Computed values

| Compound | Theory | Remark | Theoretical energy gap of the insulator [eV] |
|---|---|---|---|
| a-Zn$_{0.6}$Hf$_{0.4}$O$_{1.4}$/Si interface | dielectric-dependent PBE0 | a learned potential made the glass; this method failed its lab check | 4.616 |
| a-Ge$_{2}$Sc$_{2}$O$_{7}$/4H-SiC interface | dielectric-dependent PBE0 | a learned potential made the glass | 5.991 |
| a-Al$_{2}$Ti$_{2}$O$_{7}$/Ge interface | dielectric-dependent PBE0 | a learned potential made the glass; this method failed its lab check | 5.570 |
| a-Ge$_{0.6}$Al$_{0.4}$O$_{1.8}$/4H-SiC interface | dielectric-dependent PBE0 | a learned potential made the glass | 6.663 |
| amorphous Zn0.6Al0.4O1.2 on Si3Ge | dielectric-dependent PBE0 | a learned potential made the glass; this method failed its lab check | 4.737 |
| a-Ti$_{0.9}$Sm$_{0.1}$O$_{1.95}$/Si interface | dielectric-dependent PBE0 | a learned potential made the glass; this method failed its lab check; 4f levels left out | 4.751 |
| amorphous Y0.6La0.4O1.5 on InAs | dielectric-dependent PBE0 | a learned potential made the glass; this method failed its lab check | 5.334 |
| amorphous Ta0.6Ge0.4O2.3 on Ge | dielectric-dependent PBE0 | a learned potential made the glass; this method failed its lab check | 6.258 |
| a-Al$_{2}$Hf$_{2}$O$_{7}$/InGaAs$_{2}$ interface | dielectric-dependent PBE0 | a learned potential made the glass; this method failed its lab check | 6.642 |
| a-Tb$_{2}$O$_{3}$/Si interface | dielectric-dependent PBE0 | a learned potential made the glass; this method failed its lab check; 4f levels left out | 5.158 |
| amorphous Hf0.9Si0.1O2 on Ge7Sn | dielectric-dependent PBE0 | a learned potential made the glass; this method failed its lab check | 6.480 |
| a-Y$_{0.6}$In$_{0.4}$O$_{1.5}$/4H-SiC interface | dielectric-dependent PBE0 | a learned potential made the glass | 4.226 |